Relaxed structures from a DFT study of Ni on Ga's site in GaP (F-43m)

They can include metastable forms and reference structures, such as a clean host or a free molecule. Learned potentials proposed many of the starting structures, and made any amorphous part.

A periodic cell (Ga127NiP128, charge -2, net moment 1 μB), relaxed in DD-r2SCAN (10.7% exact exchange):
256
Lattice="-10.888 10.888 10.888 10.888 -10.888 10.888 10.888 10.888 -10.888" pbc="T T T"
Ga 10.888 10.886 -10.888
Ga 8.166 10.888 -8.166
P 6.803 6.811 -6.798
P 9.528 9.527 -6.804
P 6.805 12.25 -6.805
Ga 5.438 5.449 -5.439
Ga 8.164 8.169 -5.44
P 6.804 4.083 -4.083
P 9.528 6.805 -4.082
P 14.963 6.796 -4.082
P 6.802 9.529 -4.08
Ga 5.442 2.723 -2.719
Ga 16.333 2.728 -2.725
Ga 8.165 5.444 -2.721
Ga 13.608 5.442 -2.73
Ga 5.437 8.168 -2.717
Ga 10.895 8.167 -2.724
Ga 8.166 10.888 -2.722
Ga 5.438 13.608 -2.725
P 1.361 1.362 -1.359
P 6.804 1.361 -1.358
P 12.248 1.36 -1.359
P 17.695 1.363 -1.363
P 4.08 4.085 -1.36
P 9.527 4.082 -1.359
P 14.973 4.087 -1.362
P 6.803 6.804 -1.359
P 12.253 6.807 -1.361
P 4.074 9.528 -1.362
P 9.529 9.528 -1.361
P 6.802 12.246 -1.363
P 4.079 14.969 -1.362
Ga 5.445 -0.003 0.008
Ga 10.886 0.002 0.008
Ga 16.335 0.001 -0.003
Ga 2.725 2.721 0.007
Ga 8.168 2.72 0.008
Ga 13.614 2.726 -0.002
Ga 5.444 5.44 0.007
Ga 10.893 5.448 -0.002
Ga 0.001 5.457 0.001
Ga 2.709 8.165 0.001
Ga 8.168 8.166 0
Ga 5.437 10.884 -0.002
Ga 2.705 13.596 -0.013
Ga 8.165 13.606 -0.003
Ga 5.439 16.327 -0.002
Ga 2.718 19.049 -0.002
P 1.347 9.535 1.348
P 1.361 -1.361 1.362
P 6.805 -1.361 1.369
P 12.246 -1.36 1.366
P 17.693 -1.362 1.361
P -1.36 1.362 1.362
P 4.087 1.361 1.369
P 9.526 1.361 1.369
P 14.977 1.362 1.356
P 1.361 4.085 1.362
P 6.805 4.079 1.369
P 12.251 4.086 1.359
P 4.081 6.804 1.362
P 9.527 6.805 1.362
P 6.803 9.525 1.362
P 4.077 12.247 1.358
P 1.356 14.966 1.357
P 6.803 14.964 1.356
P 4.08 17.69 1.359
Ga 5.44 -2.728 2.729
Ga 10.873 -2.708 2.741
Ga 16.327 -2.72 2.727
Ga 2.729 -0.008 2.73
Ga 8.167 -0.002 2.746
Ga 13.612 0.008 2.721
Ga 0.006 2.721 2.726
Ga 5.461 2.705 2.746
Ga 10.894 2.725 2.729
Ga 16.336 2.728 2.717
Ga 2.728 5.437 2.729
Ga 8.174 5.437 2.73
Ga 13.616 5.45 2.716
Ga 0.001 8.165 2.709
Ga 5.444 8.159 2.726
Ga 10.893 8.168 2.718
Ga 2.71 10.879 2.711
Ga 8.165 10.887 2.722
Ga -0.014 13.596 2.705
Ga 5.438 13.605 2.717
Ga 2.715 16.325 2.716
Ga -0.003 19.049 2.718
P 12.244 -4.078 4.089
P 4.088 -1.361 4.089
P 9.524 -1.358 4.104
P 14.967 -1.36 4.086
P 1.368 1.361 4.087
P 6.813 1.353 4.11
P 12.258 1.361 4.076
P -1.36 4.085 4.081
P 4.089 4.077 4.089
P 9.527 4.078 4.089
P 14.975 4.087 4.08
P 1.361 6.804 4.081
P 6.805 6.797 4.087
P 12.251 6.808 4.081
P -1.363 9.528 4.075
P 4.08 9.526 4.081
P 9.527 9.525 4.084
P 1.357 12.247 4.078
P 6.804 12.249 4.083
P -1.363 14.969 4.08
P 4.079 14.966 4.08
P 1.358 17.69 4.081
Ga 5.438 -5.44 5.438
Ga 2.729 -2.728 5.441
Ga 0.007 -0.003 5.446
Ga 16.326 0.003 5.446
Ga -2.72 2.723 5.443
Ga 13.605 2.728 5.439
Ga -5.44 5.449 5.439
Ga 0.006 5.44 5.445
Ga 10.894 5.437 5.441
Ga -2.718 8.168 5.437
Ga 2.725 8.159 5.445
Ga 8.168 8.158 5.446
Ga -0.003 10.884 5.437
Ga 5.442 10.885 5.443
Ga 10.884 10.889 5.448
Ga -2.726 13.608 5.438
Ga 2.717 13.605 5.439
Ga -0.003 16.327 5.44
Ga 10.874 -5.427 5.458
Ga 8.117 -2.693 5.472
Ga 13.593 -2.708 5.458
Ga 5.492 -0.057 5.492
Ga 10.859 0.048 5.472
Ga 2.745 2.705 5.462
Ga 8.222 2.674 5.492
Ga 5.461 5.42 5.462
P 6.804 -6.799 6.805
P 12.245 -6.8 6.808
P 9.521 -4.065 6.805
P 14.965 -4.079 6.808
P 1.368 -1.361 6.806
P 12.23 -1.356 6.805
P -1.358 1.361 6.805
P 4.109 1.353 6.814
P 14.965 1.361 6.805
P -4.083 4.083 6.805
P 1.368 4.079 6.805
P 6.813 4.056 6.814
P 12.258 4.09 6.806
P -6.799 6.811 6.804
P -1.36 6.804 6.804
P 4.087 6.797 6.805
P 9.526 6.798 6.806
P -4.081 9.529 6.803
P 1.361 9.525 6.804
P 6.804 9.524 6.805
P -6.806 12.25 6.805
P -1.364 12.246 6.803
P 4.082 12.249 6.805
P 1.355 14.964 6.804
P 6.867 -1.335 6.868
P 9.501 1.299 6.868
Ga 5.472 -2.693 8.118
Ni 8.113 0.053 8.113
Ga 10.859 2.694 8.118
Ga 10.885 -8.159 8.171
Ga 8.164 -5.42 8.165
Ga 13.598 -5.433 8.175
Ga 10.83 -2.665 8.205
Ga 2.745 -0.002 8.168
Ga 13.586 0.002 8.165
Ga 0.007 2.72 8.169
Ga 5.491 2.674 8.223
Ga -2.722 5.444 8.166
Ga 2.729 5.436 8.175
Ga 8.167 5.42 8.168
Ga 13.612 5.445 8.158
Ga -5.441 8.169 8.165
Ga 0 8.166 8.168
Ga 5.445 8.158 8.169
Ga 10.886 8.159 8.164
Ga -8.167 10.888 8.167
Ga -2.723 10.888 8.167
Ga 2.721 10.887 8.166
Ga 8.165 10.887 8.166
Ga -0.004 13.606 8.165
P 9.43 -1.265 9.431
P 9.526 -6.797 9.526
P 6.804 -4.065 9.522
P 12.235 -4.069 9.52
P 4.103 -1.358 9.524
P 6.867 1.298 9.502
P 1.368 1.361 9.527
P 12.23 1.361 9.522
P -1.36 4.082 9.527
P 4.088 4.078 9.528
P 9.524 4.063 9.525
P -4.083 6.805 9.529
P 1.361 6.805 9.528
P 6.805 6.797 9.527
P 12.247 6.8 9.527
P -6.805 9.527 9.529
P -1.362 9.528 9.53
P 4.083 9.525 9.527
P 9.526 9.524 9.527
Ga 8.205 -2.665 10.831
Ga 10.83 -0.039 10.831
Ga 8.17 -8.159 10.886
Ga 5.457 -5.427 10.875
Ga 2.74 -2.708 10.874
Ga 0.007 0.002 10.887
Ga 5.472 0.048 10.86
Ga 2.729 2.725 10.895
Ga 8.117 2.694 10.86
Ga -0.003 5.448 10.893
Ga 5.44 5.437 10.895
Ga 10.873 5.425 10.874
Ga -2.725 8.167 10.896
Ga 2.718 8.168 10.894
Ga 8.163 8.159 10.887
P 6.807 -6.8 12.246
P 4.088 -4.078 12.245
P 9.519 -4.069 12.236
P 1.365 -1.36 12.247
P 6.804 -1.356 12.231
P -1.36 1.36 12.249
P 9.521 1.361 12.231
P 9.526 6.8 12.247
P 4.075 1.361 12.259
P 1.358 4.086 12.252
P 6.805 4.09 12.259
P -1.362 6.807 12.254
P 4.08 6.808 12.252
Ga 8.174 -5.433 13.599
Ga 5.457 -2.708 13.593
Ga 2.72 0.008 13.612
Ga 8.164 0.002 13.587
Ga -0.003 2.726 13.615
Ga 5.438 2.728 13.606
Ga -2.731 5.442 13.609
Ga 8.157 5.445 13.612
Ga 2.715 5.45 13.617
P 6.807 -4.079 14.966
P 4.085 -1.36 14.968
P 1.355 1.362 14.978
P 6.804 1.362 14.965
P -1.363 4.087 14.974
P 4.079 4.087 14.976
P -4.083 6.796 14.964
Ga 2.726 -2.719 16.328
Ga 5.445 0.003 16.326
Ga -2.726 2.728 16.334
Ga 2.717 2.728 16.337
P 1.36 -1.362 17.694
P -1.364 1.363 17.696

A periodic cell (Ga127NiP128, net moment 3 μB), relaxed in r2SCAN:
256
Lattice="-10.9039 10.9039 10.9039 10.9039 -10.9039 10.9039 10.9039 10.9039 -10.9039" pbc="T T T"
Ga 10.904 8.177 -8.177
Ga 8.177 10.904 -8.178
P 6.814 6.814 -6.814
P 12.265 6.813 -6.814
P 9.541 9.541 -6.815
P 6.814 12.267 -6.815
Ga 5.453 5.449 -5.45
Ga 10.902 5.448 -5.45
Ga 8.178 8.177 -5.451
P 4.089 6.814 -4.089
P 9.54 6.814 -4.088
P 14.988 6.811 -4.088
P 6.813 9.541 -4.09
P 4.088 12.267 -4.089
Ga 16.355 2.726 -2.726
Ga 2.732 5.446 -2.727
Ga 8.177 5.448 -2.726
Ga 13.623 5.446 -2.724
Ga 5.452 8.177 -2.725
Ga 10.903 8.177 -2.726
Ga 2.725 10.904 -2.726
Ga 8.177 10.904 -2.726
Ga 5.452 13.631 -2.726
Ga 2.732 16.362 -2.724
P 1.363 1.363 -1.363
P 17.718 1.364 -1.362
P 4.099 4.079 -1.365
P 9.539 4.084 -1.364
P 14.991 4.088 -1.362
P 1.366 6.811 -1.363
P 6.815 6.814 -1.363
P 12.265 6.814 -1.362
P 4.088 9.541 -1.362
P 9.541 9.541 -1.362
P 1.363 12.267 -1.363
P 6.813 12.267 -1.362
P 4.089 14.994 -1.362
P 1.363 17.72 -1.362
Ga 0 0.001 0
Ga 16.355 0 0
Ga 2.729 2.724 -0.001
Ga 8.172 2.703 -0.022
Ga 13.626 2.724 -0.001
Ga 5.453 5.448 -0.001
Ga 10.902 5.449 -0.001
Ga 0.001 5.451 0.001
Ga 2.726 8.177 0.001
Ga 8.177 8.177 0
Ga -0.001 10.904 0.001
Ga 5.449 10.904 0.002
Ga 2.725 13.63 0.001
Ga 0 16.355 0.001
P 1.363 -1.364 1.362
P 17.718 -1.363 1.364
P -1.363 1.363 1.364
P 4.099 1.361 1.353
P 9.539 1.362 1.359
P 14.991 1.364 1.362
P 1.365 4.088 1.362
P 6.816 4.079 1.353
P 12.266 4.089 1.363
P -1.363 6.816 1.364
P 4.089 6.813 1.362
P 9.541 6.814 1.362
P 1.361 9.54 1.364
P 6.814 9.541 1.364
P -1.364 12.266 1.364
P 4.085 12.267 1.367
P 1.361 14.992 1.365
P -1.364 17.715 1.367
Ga 5.453 -2.724 2.723
Ga 10.902 -2.724 2.722
Ga 16.354 -2.726 2.726
Ga 2.732 -0.001 2.72
Ga 8.177 0 2.723
Ga 13.623 0.002 2.72
Ga 0.001 2.726 2.726
Ga 5.453 2.724 2.722
Ga 10.902 2.724 2.723
Ga 16.355 2.727 2.727
Ga 8.179 5.446 2.72
Ga -2.725 5.458 2.732
Ga 2.726 5.452 2.726
Ga 13.629 5.452 2.726
Ga -0.002 8.18 2.729
Ga 5.451 8.177 2.726
Ga 10.904 8.178 2.727
Ga -2.727 10.904 2.73
Ga 2.719 10.902 2.733
Ga 8.177 10.904 2.726
Ga -0.002 13.628 2.73
Ga 5.45 13.63 2.727
Ga -2.728 16.35 2.733
Ga 2.725 16.356 2.726
P 6.814 -4.088 4.088
P 12.265 -4.088 4.087
P 4.089 -1.364 4.088
P 9.54 -1.363 4.088
P 14.988 -1.363 4.085
P 1.366 1.363 4.085
P 6.815 1.363 4.088
P 12.265 1.364 4.088
P -1.363 4.09 4.09
P 4.089 4.088 4.087
P 9.541 4.088 4.088
P 14.993 4.091 4.09
P -4.087 6.825 4.099
P 1.362 6.815 4.09
P 6.815 6.811 4.085
P 12.268 6.816 4.09
P -1.365 9.542 4.094
P 4.087 9.54 4.09
P 9.541 9.541 4.089
P -4.088 12.265 4.094
P 1.352 12.265 4.099
P 6.814 12.267 4.089
P -1.366 14.983 4.099
P 4.086 14.992 4.09
Ga 5.45 -5.452 5.452
Ga 10.904 -5.451 5.451
Ga 2.725 -2.727 5.452
Ga 8.178 -2.726 5.451
Ga 13.629 -2.726 5.451
Ga 0.001 0 5.45
Ga 5.452 0.001 5.451
Ga 10.903 0 5.451
Ga 16.353 0 5.45
Ga -2.727 2.727 5.452
Ga 2.726 2.726 5.451
Ga 8.177 2.726 5.451
Ga 13.63 2.727 5.452
Ga -5.451 5.456 5.454
Ga -0.002 5.455 5.454
Ga 5.451 5.451 5.451
Ga 10.904 5.453 5.452
Ga -2.732 8.2 5.475
Ga 2.722 8.18 5.454
Ga 8.178 8.176 5.45
Ga -5.43 10.899 5.475
Ga -0.023 10.909 5.475
Ga 5.451 10.904 5.452
Ga -2.722 13.607 5.475
Ga 2.721 13.628 5.454
P 6.814 -6.815 6.815
P 12.267 -6.816 6.815
P 9.541 -4.089 6.815
P 1.363 -1.363 6.815
P 6.813 -1.364 6.815
P 12.267 -1.363 6.815
P -1.363 1.363 6.814
P 4.088 1.363 6.815
P 9.541 1.364 6.815
P -4.089 4.09 6.816
P 1.361 4.09 6.815
P 6.814 4.089 6.815
P 12.27 4.093 6.816
P -6.805 6.825 6.817
P -1.365 6.82 6.817
P 4.087 6.816 6.815
P 9.54 6.815 6.815
P 1.358 9.542 6.817
P 6.814 9.54 6.814
P -6.811 12.265 6.817
P 4.087 12.266 6.816
P -4.088 14.988 6.817
P 1.352 14.983 6.817
P -4.031 9.6 6.874
P -1.422 12.208 6.874
Ga 10.904 -8.178 8.179
Ga 8.177 -5.452 8.178
Ga 5.449 -2.728 8.178
Ga 10.905 -2.728 8.178
Ga 2.725 0 8.178
Ga 8.177 0 8.178
Ga -0.001 2.727 8.179
Ga 5.449 2.728 8.178
Ga 10.905 2.728 8.178
Ga -2.727 5.455 8.178
Ga 2.719 5.458 8.177
Ga 8.177 5.452 8.178
Ga -5.43 8.2 8.173
Ga -0.023 8.2 8.183
Ga 5.451 8.178 8.179
Ga 10.904 8.178 8.178
Ga -8.175 10.904 8.178
Ni -2.727 10.904 8.178
Ga 2.722 10.904 8.178
Ga 8.177 10.904 8.178
Ga -5.43 13.607 8.183
Ga -0.023 13.608 8.173
P 9.541 -6.815 9.541
P 6.814 -4.089 9.541
P 4.088 -1.363 9.541
P 9.541 -1.364 9.541
P 1.363 1.363 9.541
P 6.813 1.364 9.541
P -1.364 4.09 9.541
P 4.085 4.093 9.541
P 9.541 4.089 9.541
P -4.088 6.82 9.54
P 1.352 6.825 9.539
P 6.814 6.815 9.541
P -6.811 9.542 9.54
P 4.087 9.541 9.541
P 9.54 9.54 9.542
P -1.422 9.6 9.482
P -4.031 12.208 9.482
P 1.358 12.265 9.54
Ga 8.178 -8.176 10.906
Ga 5.451 -5.451 10.905
Ga 2.726 -2.726 10.905
Ga 8.177 -2.726 10.905
Ga 0.001 0 10.906
Ga 5.452 0 10.905
Ga -2.726 2.727 10.904
Ga 2.725 2.727 10.905
Ga 8.178 2.726 10.905
Ga -5.451 5.455 10.903
Ga -0.002 5.456 10.902
Ga 5.45 5.452 10.905
Ga -8.175 8.18 10.903
Ga -2.722 8.2 10.882
Ga 2.721 8.18 10.902
Ga 8.177 8.176 10.906
Ga -5.43 10.909 10.882
Ga -0.023 10.899 10.882
P 6.815 -6.811 12.271
P 4.089 -4.088 12.269
P 1.366 -1.363 12.271
P 6.815 -1.363 12.268
P -1.363 1.363 12.267
P 4.089 1.364 12.268
P -4.09 4.09 12.266
P 1.361 4.091 12.266
P 6.814 4.088 12.268
P -6.815 6.815 12.267
P -1.366 6.825 12.257
P 4.086 6.816 12.266
P -4.088 9.542 12.262
P 1.352 9.543 12.257
Ga 5.453 -2.724 13.634
Ga 2.732 0.001 13.636
Ga 0 2.727 13.63
Ga 5.453 2.724 13.633
Ga -2.728 5.458 13.624
Ga 2.725 5.452 13.63
P 4.099 -1.361 15.003
P 1.363 1.364 14.994
P -1.364 4.093 14.989
P 4.089 4.089 14.994
Ga 2.729 -2.724 16.358
Ga 0 0 16.356
Ga -2.727 2.728 16.354
Ga 2.729 2.724 16.358
P 1.363 -1.363 17.72
P -1.364 1.364 17.718

A periodic cell (Ga127NiP128, charge -1, net moment 2 μB), relaxed in r2SCAN:
256
Lattice="-10.9039 10.9039 10.9039 10.9039 -10.9039 10.9039 10.9039 10.9039 -10.9039" pbc="T T T"
Ga 10.904 8.181 -8.18
Ga 8.176 10.904 -8.178
P 6.813 6.812 -6.814
P 12.269 6.82 -6.818
P 9.539 9.541 -6.814
Ga 8.177 8.174 -5.451
P 12.28 4.103 -4.094
P 4.091 6.81 -4.089
P 9.54 6.812 -4.089
P 6.813 9.539 -4.09
Ga 16.351 2.725 -2.726
Ga 2.737 5.439 -2.722
Ga 8.179 5.438 -2.727
Ga 13.635 5.458 -2.729
Ga 5.452 8.173 -2.724
Ga 10.903 8.174 -2.726
Ga 2.725 10.902 -2.726
Ga 8.178 10.903 -2.727
Ga 5.452 13.632 -2.728
P 1.366 1.363 -1.363
P 17.717 1.364 -1.361
P 4.106 4.071 -1.368
P 9.539 4.072 -1.371
P 14.989 4.088 -1.361
P 1.367 6.809 -1.363
P 6.816 6.809 -1.364
P 12.265 6.812 -1.361
P 4.088 9.539 -1.363
P 9.541 9.539 -1.361
P 1.362 12.265 -1.362
P 6.817 12.268 -1.365
P 4.088 14.993 -1.364
Ga 0.002 0.003 -0.001
Ga 2.733 2.725 0.001
Ga 8.152 2.676 -0.046
Ga 13.615 2.716 -0.009
Ga 5.452 5.442 -0.001
Ga 10.894 5.438 -0.009
Ga -0.001 5.454 0.005
Ga 16.352 5.451 0.002
Ga 2.724 8.176 0.003
Ga 8.176 8.173 -0.001
Ga 13.628 8.175 0.002
Ga -0.001 10.904 0.004
Ga 5.455 10.903 -0.003
Ga 2.727 13.631 -0.003
P 6.819 4.071 1.346
P 1.362 -1.361 1.363
P 17.716 -1.363 1.363
P -1.364 1.364 1.364
P 4.089 1.358 1.362
P 9.535 1.358 1.352
P 14.987 1.363 1.36
P 1.364 4.089 1.363
P 12.263 4.085 1.361
P -1.363 6.818 1.368
P 4.089 6.811 1.362
P 9.541 6.81 1.36
P 1.361 9.539 1.367
P 6.814 9.539 1.363
P -1.363 12.267 1.367
P 4.094 12.267 1.357
P 1.365 14.996 1.358
Ga 5.455 -2.722 2.723
Ga 16.353 -2.729 2.728
Ga 2.727 0.004 2.725
Ga 8.174 -0.003 2.714
Ga 13.616 -0.004 2.714
Ga -0.002 2.729 2.728
Ga 5.45 2.725 2.719
Ga 10.894 2.717 2.715
Ga 16.351 2.726 2.725
Ga 8.174 5.439 2.714
Ga 13.626 5.449 2.723
Ga -2.73 5.464 2.739
Ga 2.722 5.455 2.73
Ga -0.01 8.187 2.74
Ga 5.448 8.176 2.728
Ga 10.903 8.173 2.725
Ga -2.725 10.906 2.74
Ga 2.731 10.907 2.721
Ga 8.177 10.903 2.726
Ga 0.004 13.635 2.725
Ga 5.454 13.631 2.724
Ga 2.728 16.359 2.723
P 6.816 -4.089 4.089
P 12.266 -4.089 4.088
P 4.089 -1.361 4.089
P 9.54 -1.363 4.086
P 14.986 -1.363 4.084
P 1.361 1.364 4.091
P 6.814 1.363 4.086
P 12.263 1.362 4.085
P 17.716 1.363 4.089
P -1.364 4.093 4.092
P 4.088 4.089 4.088
P 9.54 4.086 4.085
P 14.992 4.09 4.089
P -4.085 6.832 4.107
P 1.359 6.818 4.093
P 6.815 6.809 4.084
P 12.268 6.815 4.089
P -1.365 9.549 4.107
P 4.085 9.539 4.09
P 9.541 9.539 4.089
P -4.082 12.265 4.107
P 1.376 12.272 4.076
P 6.814 12.265 4.09
P -1.359 15.007 4.076
P 4.094 14.996 4.086
Ga 8.18 -2.725 5.45
Ga 5.452 0.003 5.45
Ga 10.902 -0.002 5.449
Ga 16.352 -0.002 5.449
Ga 8.175 2.725 5.449
Ga 13.627 2.725 5.449
Ga 10.902 5.45 5.449
Ga 8.175 8.174 5.449
Ga 2.727 13.635 5.447
Ga 0.005 16.357 5.447
Ga 10.907 -5.454 5.453
Ga 5.454 -5.45 5.451
Ga 2.727 -2.723 5.451
Ga 13.631 -2.73 5.452
Ga -0.002 0.001 5.453
Ga -2.729 2.729 5.453
Ga 2.723 2.729 5.453
Ga -5.454 5.459 5.453
Ga -0.01 5.463 5.461
Ga 5.447 5.453 5.452
Ga -2.752 8.224 5.503
Ga 2.711 8.187 5.462
Ga -5.407 10.879 5.502
Ga -0.005 10.94 5.456
Ga 5.447 10.904 5.453
Ga -2.69 13.626 5.457
Ga -5.443 16.342 5.462
P 6.814 -6.816 6.817
P 12.27 -6.818 6.816
P 4.095 -4.083 6.815
P 9.541 -4.09 6.816
P 1.362 -1.363 6.817
P 6.817 -1.361 6.814
P 12.267 -1.365 6.815
P -1.364 1.364 6.816
P 4.087 1.364 6.816
P 9.54 1.362 6.814
P 14.991 1.362 6.814
P -4.09 4.092 6.816
P 1.359 4.093 6.816
P 6.812 4.089 6.815
P 12.264 4.087 6.814
P -6.815 6.815 6.82
P -1.368 6.826 6.82
P 4.083 6.818 6.815
P 9.54 6.814 6.814
P 1.345 9.549 6.817
P 6.813 9.539 6.814
P -6.805 12.262 6.82
P -1.362 12.268 6.815
P 4.085 12.267 6.815
P -4.082 14.976 6.817
P -4.035 9.595 6.924
Ni -2.671 10.959 8.122
Ga -0.004 13.626 8.142
Ga 10.906 -8.179 8.181
Ga 8.177 -5.452 8.18
Ga 5.455 -2.722 8.179
Ga 10.906 -2.729 8.18
Ga 2.725 0 8.18
Ga 8.178 0.001 8.179
Ga -0.002 2.729 8.181
Ga 5.448 2.729 8.18
Ga 10.902 2.725 8.178
Ga -2.73 5.464 8.181
Ga 2.713 5.464 8.182
Ga 8.176 5.452 8.178
Ga 13.63 5.453 8.175
Ga -5.435 8.196 8.165
Ga -0.051 8.224 8.203
Ga 5.446 8.179 8.18
Ga 10.906 8.179 8.175
Ga -8.167 10.901 8.181
Ga 2.711 10.906 8.177
Ga 8.176 10.905 8.177
Ga -5.407 13.58 8.203
P 9.541 -6.815 9.543
P 6.814 -4.089 9.543
P 4.088 -1.363 9.543
P 9.541 -1.365 9.543
P 1.363 1.363 9.543
P 6.813 1.364 9.543
P -1.364 4.092 9.541
P 4.082 4.094 9.541
P 9.539 4.088 9.541
P -4.094 6.817 9.546
P 1.344 6.832 9.536
P 6.812 6.815 9.541
P 12.266 6.815 9.54
P -6.813 9.536 9.546
P 4.083 9.542 9.54
P 9.541 9.543 9.539
P -1.472 9.596 9.486
P -4.035 12.158 9.486
P 1.345 12.265 9.533
Ga 8.175 -8.175 10.908
Ga 8.176 -2.725 10.909
Ga 0.002 -0.002 10.908
Ga 5.452 -0.001 10.909
Ga -2.724 2.728 10.903
Ga 2.727 2.726 10.909
Ga 8.177 2.725 10.908
Ga -5.449 5.455 10.9
Ga -0.002 5.459 10.905
Ga 5.449 5.451 10.907
Ga 10.904 5.454 10.901
Ga -8.176 8.182 10.9
Ga -2.713 8.196 10.885
Ga 2.715 8.179 10.903
Ga 8.177 8.181 10.901
Ga -5.434 10.918 10.885
Ga -0.051 10.879 10.858
Ga 5.446 10.902 10.903
P 1.344 9.546 12.25
P 6.815 -6.81 12.274
P 4.089 -4.088 12.271
P 1.367 -1.363 12.273
P 6.816 -1.362 12.273
P -1.363 1.362 12.268
P 4.091 1.363 12.272
P -4.088 4.089 12.267
P 1.362 4.09 12.267
P 6.813 4.088 12.271
P -6.815 6.816 12.266
P -1.369 6.816 12.266
P 4.085 6.816 12.266
P 9.541 6.821 12.261
P -4.094 9.536 12.265
Ga 5.452 -2.725 13.64
Ga 2.737 -0.004 13.643
Ga 0.003 2.725 13.632
Ga 5.461 2.716 13.644
Ga 2.728 5.449 13.633
Ga -2.723 5.453 13.629
Ga 8.181 5.458 13.625
Ga -0.002 8.177 13.623
P 4.106 -1.358 15.011
P 1.366 1.362 14.996
P -1.363 4.087 14.995
P 4.091 4.085 14.997
Ga 2.733 -2.727 16.357
Ga 0.003 -0.002 16.357
Ga -2.726 2.725 16.357
Ga 2.737 2.717 16.365
P 1.366 -1.363 17.719
P -1.362 1.362 17.72
